First-principles data

NiAgSn8 [C222] | PBEsol | density of states within about 0.2 eV of the Fermi level 0.402 states/eV per atom